| Crystal | Space group | System | Functional | Remark | Result |
|---|---|---|---|---|---|
| α-cristobalite SiO2(101) with 4.9 single silanols per nm² | - | band of the O-H stretch of weakly hydrogen-bonded OH bonded to Si (the higher in wavenumber of 2 such; 2 modes per cell) at the reacting site after the step O-H* + HfCl4 → O-HfCl3* + HCl, 1.6 nm² cell | r2SCAN+rVV10 | not checked against measurements; the product may have lower forms | IIR per cell (E ⊥ surface) 82 km/mol |
| isolated neutral Mo–Ir atom pair | - | lowest-lying state found, measured from the free-atom dissociation limit | scalar-relativistic MP2 | not checked against measurements; lacks spin-orbit coupling, which matters here | interaction potential at an internuclear distance of 1.1 Å 139.0 eV; interaction potential at an internuclear distance of 1.2 Å 82.23 eV; interaction potential at an internuclear distance of 1.3 Å 46.91 eV; interaction potential at an internuclear distance of 1.4 Å 24.98 eV |
| hexagonal La₂O₃ | P3̄m1 | O-site vacancy paired with an O-site vacancy, charge -3, spin 3/2, on the O site with 4 La at a mean 2.39 Å and the O site with 4 La at a mean 2.39 Å, about C2h symmetry, nucleus: O with 4 La at 2.33 to 2.44 Å, 4.6 Å from the atom with the most spin, mean of 4 alike | r2SCAN on HSE06 geometries | the ground state is unsure; the sign means little, as η is near 1 | eQV_zz/h at the ¹⁷O nucleus 0.69 MHz |
| bare W(110) | - | reaction Hf(NMe2)4 → C8H23HfN4* + H* (by C-H scission; Hf(NMe2)4 = tetrakis(dimethylamido)hafnium) at a full inhibitor layer of diethyl sulfide (bound by Et2S → C2H5S* + C2H5*; 2.7 per nm²), 1.48 nm² cell, gas at 10 Pa | transition-state theory on optB88-vdW//r2SCAN+rVV10 | not checked against measurements; the inhibitors move aside, over an unknown barrier; with estimated vibrations | activation energy of the reaction from the adsorbed state, from the local Arrhenius slope at 250 °C 1.42 eV; base-10 logarithm of the unimolecular rate constant from the adsorbed state in s⁻¹ at 250 °C -5.1; log10 of the back-reaction rate constant in s⁻¹ at 250 °C 6.0; base-10 logarithm of the reactive sticking coefficient, 250 °C -16.3 |
| a-Al₂O₃ (7.2 OH/nm²) | - | reaction O-H* + Ru(EtCp)2 → O-Ru(EtCp)* + EtCpH (Ru(EtCp)2 = bis(ethylcyclopentadienyl)ruthenium) at a full inhibitor layer of acetylacetone (enol) (bound by Hacac + OH* → C5H7O2* + H2O; 3.6 per nm²), less one molecule per cell,, 1.11 nm² surface unit cell, gas-phase pressure of 10 Pa | transition-state theory on optB88-vdW//r2SCAN+rVV10 | not checked against measurements; an unconfirmed saddle; one patch of a glass that a learned potential made; the slab has a lower form; with estimated vibrations | activation energy of the reaction from the adsorbed state, from the local Arrhenius slope at 250 °C 2.68 eV; base-10 logarithm of the unimolecular rate constant from the adsorbed state in s⁻¹ at 250 °C -13.9; log10 of the back-reaction rate constant in s⁻¹ at 250 °C 10.4; base-10 logarithm of the reactive sticking coefficient, 250 °C -24.2 |
| a 6-atom Au cluster on bare GaN(10-10) | - | lowest heaped or upright form | r2SCAN+rVV10 | - | shortest Au-Au distance in the cluster 2.54 angstrom; closest contact with a surface N atom 2.07 angstrom; total Bader charge of the cluster -0.37 e; μ_spin(cluster), Hirshfeld 0.0 μB; cluster–support adhesion energy, E_adh (gas-phase cluster fixed in the adsorbed geometry as reference, positive for binding) 7.88 eV |
| AlH2(Me-amd) adsorbed on Al-terminated θ-CuAl2(001) | - | Me-amd: N,N'-dimethylacetamidinate | rev-vdW-DF2 | this method missed its lab check on binding energies | free energy of adsorption with harmonic vibrational contributions at 200 °C and 10 Pa -0.50 eV; free energy of adsorption with harmonic vibrational contributions at 300 °C and 10 Pa -0.15 eV; free energy of adsorption with harmonic vibrational contributions at 400 °C and 10 Pa 0.20 eV |
| amorphous 2:1:1 indium-gallium-zinc oxide | - | O atom (bonded to 1 In and 2 Ga at 1.80 to 2.20 Å), pristine structure from quench run 5 | r2SCAN | such values missed their lab check; a learned potential made the glass | electric quadrupole coupling constant C_Q of the O-17 nucleus 5.08 MHz; EFG asymmetry parameter η 0.44 |
| EtNH2 adsorbed on amorphous HfO2 with 6.7 OH per nm² | - | undissociated, 0.84 molecules/nm² | r2SCAN+rVV10 | one small patch, and a learned potential made the glass | shortest bond from adsorbate N to surface Hf 2.44 angstrom; largest adsorption-induced change in C-N bond length 0.015 angstrom |
| SiH* + * → H* + Si* on Mo(321), with * a surface site | - | - | rev-vdW-DF2 | not checked against measurements | reaction energy at infinite separation of the adsorbed species -0.68 eV |
| reaction Ru(EtCp)* + O* → Ru(cyclo[C(CHCH3)CHCHCHCH])* + OH* on Ru(0001) | - | - | harmonic transition-state theory on optB88-vdW//rev-vdW-DF2 | the same calculation in rev-vdW-DF2 missed its lab check on barriers; the barrier may be too low, as DFT didn't follow the whole path | log10(kf/s⁻¹) at 200 °C, per site at unit coverages -2.0; log10(kf/s⁻¹) at 300 °C, per site at unit coverages 0.6; log10(kf/s⁻¹) at 400 °C, per site at unit coverages 2.4; 300 °C reverse rate constant per site at unit coverages, log10(k/s⁻¹) 7.5 |
| (111) intrinsic stacking fault in a random fcc Cu₀.₈₃₃Zn₀.₁₆₇ alloy | - | without solute segregation | PBEsol on r2SCAN geometries | the same calculation in r2SCAN missed its lab check | fault energy 2.9 mJ/m² |
| fluorine interstitial (F_i) in amorphous In-Zn oxide with In:Zn = 1:3 | - | fluoride site in the -1 state, F bound to 2 Zn (2.03, 2.07 Å), EF at the CB edge, ref. ½F₂ | r2SCAN | a learned potential made the glass; not checked against measurements; one site in one model | formation energy of the defect in the -1 charge state -2.72 eV |
| pre-reaction complex of the gas-phase silylation Ta(CH₃)₃Cl₂ + Si₂H₆ → Ta(SiH₃)(CH₃)₃Cl + SiH₃Cl | - | total electron spin 0 | ωB97X-D3(BJ) | - | d(Si–Cl) for the bond formed by the reaction 3.62 angstrom; Si-Cl Mayer bond order (bond formed by the reaction) 0.00 |
| amorphous carbon-doped silicon oxide (SiCOH) with a methyl/Si molar ratio of one third (represented by Si₃₀C₁₀O₅₅H₃₀) | - | reaction Si-O + H2O → Si-OH + H-O of one molecule with one Si-O bond, minimum over the sampled bonds of this type | r2SCAN+rVV10 | barely checked against measurements; the glass is a bond-switching model; probably about 0.2 eV too low, to judge by coupled cluster on molecules | TS energy (relative to the isolated molecule and bare glass) 0.51 eV |
| unpassivated RuO₂(110) surface | - | reaction SiMe3(NMe2) → SiMe3* + NMe2* (dissociative adsorption), slab model with a 1.18 nm² lateral cell | r2SCAN+rVV10 | this method missed its lab check on barriers; a higher saddle may lie on the way; r2SCAN+rVV10's magnetism here may be an artefact | forward reaction barrier from the adsorbed state 0.95 eV; TS energy vs. separated reactants -0.88 eV; reverse reaction barrier 2.43 eV; overall activation energy, largest rise from any state to a later one 0.95 eV |
| amorphous HfO₂ layer between (110)-oriented tungsten electrodes with an additional 6.2 oxygen atoms per square nanometre | - | W atom (bonded to 2 O at 2.20 to 2.34 Å and 9 W at 2.65 to 3.28 Å; in the electrode's outer plane) in a stack | PBEsol ΔSCF on r2SCAN geometries | atoms' shifts narrowly missed their lab check; one small model of the interface; the stack has a lower, rebuilt form | XPS binding energy of W 4f7/2 with respect to the Fermi level, calibrated to a single experimental line 31.30 eV; relative W 4f binding energy (mean line inside the electrode set to zero) 0.18 eV; initial-state contribution to the W 4f core-level shift relative to the mean line inside the electrode 0.27 eV; final-state component of the W 4f CLS (vs. mean line in the electrode interior) -0.09 eV |
| the reaction CCC* → C2* + C* on Rh(111) | - | - | RPBE//rev-vdW-DF2 | the barrier may be too low, as DFT didn't follow the whole path | activation energy (Ea) relative to the adsorbed reactant state 1.19 eV |
| Al8Mo3 | C2/m | interstitial Mo, cell with β = 101° | r2SCAN | not checked against measurements; its lowest form is Mo on Al's site plus Al interstitial; a lower path may exist | activation volume of migration along the b axis 3.4 Å^3; Vineyard prefactor for migration along b 2.4 THz; magnitude of the imaginary frequency at the saddle point along b 4.1 THz |
| an isolated pair of neutral Te and Re atoms | - | lowest electronic state found, relative to the separate atoms | scalar-relativistic LDA | not checked against measurements; lacks spin-orbit coupling, which matters here | interaction potential at an internuclear distance of 1.1 Å 194.1 eV; interaction potential at an internuclear distance of 1.2 Å 125.8 eV; interaction potential at an internuclear distance of 1.3 Å 81.90 eV; interaction potential at an internuclear distance of 1.4 Å 52.94 eV; interaction potential at an internuclear distance of 1.5 Å 33.42 eV; interaction potential at an internuclear distance of 1.6 Å 19.90 eV |
| zinc-blende GaAs | - | Ru on the Ga site, +1 charge state, excluding phonon scattering by free carriers | r2SCAN + T-matrix and Boltzmann transport | this method missed its lab check on dopants that give free carriers; the defect's scattering is probably a little low | κL at 300 K with 1 × 10¹⁷ defects/cm³ 42.6 W/m-K; κL at 300 K with 1 × 10¹⁸ defects/cm³ 42.5 W/m-K; κph (T = 300 K, n_def = 1 × 10¹⁹ cm⁻³) 41.6 W/m-K; phonon thermal conductivity at 300 K and a defect density of 1 × 10²⁰ cm⁻³ 35.8 W/m-K; κph (T = 300 K, n_def = 1 × 10²¹ cm⁻³) 20.4 W/m-K |
| single Co adatom at a type-A step edge (square microfacet) of Cu(111) | - | - | PBEsol | the same calculation in r2SCAN+rVV10 missed its lab check on barriers | activation energy for adatom hopping on the upper terrace 0.050 eV; activation energy for adatom hopping along the foot of the step 0.428 eV; activation energy for hopping down over the step edge, starting at the upper edge 0.781 eV; Ehrlich–Schwoebel barrier for hopping (step-descent saddle energy minus terrace saddle energy) 0.707 eV; push-out barrier for step descent, from the upper edge 0.289 eV; ES barrier for descent by exchange, E_saddle(step) − E_saddle(terrace) 0.215 eV |
| F on O's site in amorphous In-Ga-Zn oxide (In:Ga:Zn = 2:1:3) | - | at an O site originally bonded to Zn at 1.88 Å, Zn at 1.92 Å, In at 2.04 Å | HISS | a learned potential made the glass; not checked against measurements; one site in one model | charge-state transition level (-/+) under the CBM -0.48 eV |
| Si-doped tetragonal HfO₂ (P42/nmc) with 6.25% of the cation sites substituted | - | epitaxially strained to the (001) plane of the polar phase at -3% biaxial strain, in its own lowest-energy orientation, single Hf₃₀Si₂O₆₄ SQS | PBEsol | the same calculation in r2SCAN+rVV10 missed its lab check; the tetragonal cell is distorted, and is tetragonal only on average | film energy relative to the polar orthorhombic phase (Pca2_1) film -39.6 meV per formula unit |